Calculations on HfZr8Co2 (P-1) with r²SCAN yield a mean atoms-in-molecules (AIM) charge on Hf of 0.08 e, a mean atoms-in-molecules (AIM) charge on Zr of 0.51 e and a mean atoms-in-molecules (AIM) charge on Co of -2.09 e.
Calculations on C22H13F (P2_1, #4) with r2SCAN+rVV10 yield a mean atoms-in-molecules (AIM) charge on C of 0.00 e, a mean atoms-in-molecules (AIM) charge on H of 0.06 e and a mean atoms-in-molecules (AIM) charge on F of -0.70 e.
Calculations on SnAl2Pt9 (P4/mmm, #123) with r²SCAN yield a mean atoms-in-molecules (AIM) charge on Pt of -0.62 e, a mean atoms-in-molecules (AIM) charge on Al of 2.17 e and a mean atoms-in-molecules (AIM) charge on Sn of 1.21 e.
Calculations on YTeO3Cl (Pnma, #62) with r²SCAN yield a mean atoms-in-molecules (AIM) charge on Y of 2.30 e, a mean atoms-in-molecules (AIM) charge on Te of 2.38 e, a mean atoms-in-molecules (AIM) charge on Cl of -0.79 e and a mean atoms-in-molecules (AIM) charge on O of -1.30 e.
With r²SCAN, we obtain for Mg41Nd5 (I4/m, #87) a mean atoms-in-molecules (AIM) charge on Nd of 1.00 e and a mean atoms-in-molecules (AIM) charge on Mg of -0.05 e.
Calculations on GaAu4Sc5 (P4/mmm, #123) with r²SCAN yield a mean atoms-in-molecules (AIM) charge on Sc of 1.61 e, a mean atoms-in-molecules (AIM) charge on Au of -1.67 e and a mean atoms-in-molecules (AIM) charge on Ga of -1.35 e.
Calculations on Al2Ti5C3 (R-3m, #166) with r²SCAN yield a mean atoms-in-molecules (AIM) charge on Ti of 1.52 e, a mean atoms-in-molecules (AIM) charge on Al of -0.82 e and a mean atoms-in-molecules (AIM) charge on C of -1.99 e.
With r2SCAN+rVV10, we obtain for anti-Ruddlesden-Popper Bi2Ba4O a mean atoms-in-molecules (AIM) charge on Ba of 1.30 e, a mean atoms-in-molecules (AIM) charge on Bi of -1.86 e and a mean atoms-in-molecules (AIM) charge on O of -1.48 e.